First-principles data

PBEsol predicts that Ni2CuIn4 (space group I4/mmm) has an incompressibility of 106 GPa. r2SCAN predicts that chalcopyrite CuGaS$_{2}$ has an incompressibility of 85 GPa. Experimentally, CuGaS2 (I-42d) has a bulk modulus of 94 GPa (chalcopyrite). PET-OMat-S (machine-learned potential) predicts that MnAl$_{5}$ (space group P$\bar{6}$2m) has an incompressibility of 106 GPa. vdW-DF2 gives HfWS$_{2}$Te$_{2}$ (space group P$\bar{6}$m2) an incompressibility of 34 GPa. PET-OMat-S (machine-learned potential) predicts that RuAl5 (space group P-3m1) has an incompressibility of 98 GPa. PBEsol gives YInSSe (space group R3m) an incompressibility of 38 GPa. PBEsol gives W$_{2}$Mo$_{3}$N$_{5}$ (space group P$\bar{6}$m2) an incompressibility of 385 GPa. PET-MAD-S 1.6 (machine-learned potential) gives Mg3Zn3S2Se2Te2 (space group P1) an incompressibility of 51 GPa. AM05 gives Cs$_{3}$TeO$_{4}$H (space group P$\bar{4}$3m) an incompressibility of 16 GPa. PET-OMat-S (machine-learned potential) gives AlSc3GaN5 (space group R3m) an incompressibility of 197 GPa. PBEsol gives MoRh$_{2}$Zn (space group I4/mmm) an incompressibility of 253 GPa. MACE-MPA-0 (machine-learned potential) gives CdMnS$_{2}$ (space group Pmm2) (remark: not the ground state) an incompressibility of 48 GPa. SevenNet-l3i5 (machine-learned potential) gives Co$_{2}$ZnGe$_{2}$ (space group P$\bar{3}$m1) an incompressibility of 131 GPa. EAM (force field) predicts that WCu$_{5}$ (space group C2/m) (remark: doubtful: the cell is unstable against strain in DFT) has an incompressibility of 116 GPa. r2SCAN predicts that CaPN (space group P21/m) has an incompressibility of 78 GPa. PBEsol gives SrAl$_{2}$GaSi (space group I4mm) an incompressibility of 62 GPa.